DFT results

r2SCAN+rVV10//rev-vdW-DF2 predicts that the reaction SiI* → I* + Si* on Si-terminated C49-TiSi2(021) (axes a < c < b) (remark: the same calculation in rev-vdW-DF2 missed its lab check; the barrier may be too low, as DFT didn't follow the whole path) has an E_TS − E_IS, with the adsorbed reactant as initial state of 0.48 eV.
RPBE//rev-vdW-DF2 predicts that SiF2CH3(a) → CH3(a) + SiF2(a) on the ruthenium (0001) surface has an E_TS − E_IS, with the adsorbed reactant as initial state of 0.41 eV.
r2SCAN+rVV10//rev-vdW-DF2 gives Rh(CH2CHCH2)(CO)* dissociation into Rh(CO)* and CH2CHCH2* on the Al/Rh-terminated RhAl(110) surface (remark: the same calculation in rev-vdW-DF2 missed its lab check; close to its periodic image, so may depend on the cell's size) an E_TS − E_IS, with the adsorbed reactant as initial state of 0.99 eV.
r2SCAN+rVV10//rev-vdW-DF2 predicts that CH3NH2* dissociation to CH3NH* + H* at the (111) surface of rhodium (remark: the same calculation in rev-vdW-DF2 missed its lab check; the slab's lower magnetic state isn't used) has an E_TS − E_IS, with the adsorbed reactant as initial state of 1.38 eV and an apparent activation energy relative to the gas-phase reactant of -0.12 eV.
r2SCAN+rVV10//rev-vdW-DF2 predicts that the decomposition HCHO* → HCO* + H* over MnP-structured RhSi (011), Si termination, axes b < a < c (remark: the same calculation in rev-vdW-DF2 missed its lab check) has an E_TS − E_IS, with the adsorbed reactant as initial state of 0.96 eV and an apparent activation energy relative to the gas-phase reactant of -0.90 eV.
r2SCAN+rVV10//rev-vdW-DF2 gives the reaction cyclo[CH(SiI)CHCHCHCH]* → (Cp)* + SiI* on Sc/Si-terminated ScSi(010) (axes c < a < b) (remark: the same calculation in rev-vdW-DF2 missed its lab check; the path may rise further; a lower path, on which other bonds change too, may exist; the barrier may be far too high, as the path may not begin at the reactant's lowest pose; only an estimate, as no saddle converged) an E_TS − E_IS, with the adsorbed reactant as initial state of 0.95 eV.
r2SCAN+rVV10//rev-vdW-DF2 gives the surface dissociation step SiCl4* + * → SiCl3* + Cl* on Co/Si-terminated CoSi2(110) (remark: the same calculation in rev-vdW-DF2 missed its lab check; the saddle is mainly another motion than the bond's breaking) an E_TS − E_IS, with the adsorbed reactant as initial state of 0.60 eV and an apparent activation energy relative to the gas-phase reactant of 0.09 eV.
optB88-vdW//rev-vdW-DF2 gives dissociation of adsorbed N2H4 into 2 adsorbed NH2 on W(110) (remark: the same calculation in rev-vdW-DF2 missed its lab check) an E_TS − E_IS, with the adsorbed reactant as initial state of 0.21 eV and an apparent activation energy relative to the gas-phase reactant of -1.59 eV.
optB88-vdW//rev-vdW-DF2 gives CH2C(CH)CH2* → CH2C(C)CH2* + H* on the Al-terminated θ-CuAl2(001) surface (remark: the same calculation in rev-vdW-DF2 missed its lab check; the surface itself rearranges) an E_TS − E_IS, with the adsorbed reactant as initial state of 1.66 eV.
optB88-vdW//rev-vdW-DF2 gives the reaction C6H6* → CHCHCHCHCHCH* on Co(0001) (remark: the same calculation in rev-vdW-DF2 missed its lab check) an E_TS − E_IS, with the adsorbed reactant as initial state of 0.99 eV and an apparent activation energy relative to the gas-phase reactant of -0.43 eV.
RPBE//rev-vdW-DF2 gives the reaction CH2C* → CH2* + C* on Ni/Si-terminated NiSi(010) (axes b < a < c) an E_TS − E_IS, with the adsorbed reactant as initial state of 1.91 eV.
r2SCAN+rVV10//rev-vdW-DF2 predicts that SiCl3CH3* dissociation to SiCl2CH3* + Cl* at the (111) surface of iridium (remark: the same calculation in rev-vdW-DF2 missed its lab check) has an E_TS − E_IS, with the adsorbed reactant as initial state of 0.45 eV and an apparent activation energy relative to the gas-phase reactant of -0.25 eV.